r2SCAN meta-GGA run on Mo2NiB2 [Immm], (001) surface, ending in half a plane of Mo over NiB2 finished: work function = 3.57 eV
HSE06 hybrid DFT run on brookite (TiO2), Cl-on-O substitution (Cl_O), multiplicity 8, Wyckoff letter c, fractional position 0.18, 0.51, 0.35 (remark: further charges may be stable) finished: transition level above valence band (+1/0) = 3.72 eV, transition level below conduction band (+1/0) = 0.15 eV
r2SCAN meta-GGA run on tetragonal Ba11In6O3 (barium indium oxide) [I4/mcm], neutral In monovacancy (V_In), Wyckoff site 8h, x = 0.07, y = 0.57, z = 0, indium-rich growth finished: unrelaxed formation energy = 1.81 eV
r2SCAN+rVV10 with HSE06 band edges run on monoclinic SnCdAg2Se3S [Cm], Sn monovacancy (V_Sn) finished: transition level above valence band (+2/+1) = 0.27 eV, transition level below conduction band (+2/+1) = 0.55 eV, transition level above valence band (+1/0) = 0.66 eV, transition level below conduction band (+1/0) = 0.16 eV
r2SCAN meta-GGA run on orthorhombic CuMg3O4 (copper magnesium oxide) [Cmmm], neutral Mg monovacancy (V_Mg), Wyckoff position 2b (0.5, 0, 0), in the Mg-rich limit finished: unrelaxed formation energy = 6.85 eV
HSE06 hybrid DFT run on monoclinic Sr3Fe2WO9 (strontium iron tungsten oxide) [C2/m], (001) surface, terminated by half a plane of Fe2O2, with O beneath, from the bulk band edges finished: ionization potential = 5.75 eV
HSE06 hybrid DFT run on tetragonal SrMg3TiN4 (strontium magnesium titanium nitride) [I41/a], Ti on the Mg site (Ti_Mg), 16f lattice site located at 0.02, 0.41, 0.06 finished: transition level above valence band (+2/+1) = 2.75 eV, transition level below conduction band (+2/+1) = 0.84 eV, transition level above valence band (+1/0) = 3.12 eV, transition level below conduction band (+1/0) = 0.47 eV, transition level above valence band (0/-1) = 3.30 eV, transition level below conduction band (0/-1) = 0.29 eV
r2SCAN meta-GGA run on orthorhombic Gd3RuO7 (gadolinium ruthenium oxide) [Cmcm], (101) surface, terminated by half a plane of O, with O and O beneath finished: filled surface states above valence top = 0.69 eV, tensile surface stress averaged over directions = 0.9 N/m
DD-RSH-CAM run on B-Ta2O5 [C2/c], Ce-on-Ta substitution (Ce_Ta) finished: emission width at 300 K (electron capture at charge 0) = 0.81 eV
HSE06 hybrid DFT run on orthorhombic V2MnCs2O6Br2 [Cmm2], (010) surface, MnBr2-terminated, with O beneath, from the bulk band edges finished: electron affinity = 4.70 eV
HSE06 hybrid DFT run on cubic ordered Mg0.125Cd0.875Te [F-43m], (110) surface, MgCd3Te4-terminated, with Cd4Te4 beneath, from the bulk band edges finished: electron affinity = 4.06 eV
r2SCAN with HSE06 band edges run on tetragonal ordered In0.5Al0.5N [I-42d], N on the In site (N_In), in equilibrium with the competing phases the host would decompose into finished: formation energy with Fermi level in mid gap = 6.99 eV
r2SCAN+rVV10 with HSE06 band edges run on P2S7 [P21/c], F on S's site, site 4e at 0.45 0.1 0.62 finished: zero phonon line (hole capture at charge -1) = 1.53 eV, relaxation energy (hole capture at charge -1) = 0.68 eV, mean phonon energy (hole capture at charge -1) = 29 meV, lower bound on the Huang Rhys factor (hole capture at charge -1) = 23.8, classical barrier to nonradiative capture (hole capture at charge -1) = 0.26 eV, emission peak if radiative (hole capture at charge -1) = 0.84 eV
HSE06 hybrid DFT run on wurtzite ZnO [P63mc], Sn on Zn's site next to Sn on Zn's site (remark: Sn_Zn–Sn_Zn(+4) may not be converged) finished: transition level above valence band (+4/+2) = 1.51 eV, transition level below conduction band (+4/+2) = 1.02 eV
r2SCAN meta-GGA run on monoclinic ZnAs2, (001) surface, ZnAs-terminated, with ZnAs and 2 As beneath, from the bulk band edges finished: ionization potential = 4.61 eV
r2SCAN with HSE06 band edges run on triclinic Ca2Se3O8 [P-1], N-on-O substitution (N_O), crystallographic site 2i, (x, y, z) = (0.25, 0.07, 0.96) finished: zero phonon line (electron capture at charge 0) = 2.61 eV, relaxation energy (electron capture at charge 0) = 1.34 eV, mean phonon energy (electron capture at charge 0) = 47 meV, classical barrier to nonradiative capture (electron capture at charge 0) = 0.30 eV, emission peak if radiative (electron capture at charge 0) = 1.27 eV, emission width at 300 K (electron capture at charge 0) = 0.70 eV